DFT results

CdCuW2O8 [P2]
functional: SevenNet-l3i5 (machine-learned potential)
remark: without LO-TO splitting
highest zone-center phonon frequency: 820 cm-1

CoNiSb₆ [C2/m, monoclinic], (001) plane strained biaxially by -2%
functional: PBEsol
calculated band gap: 0.00 eV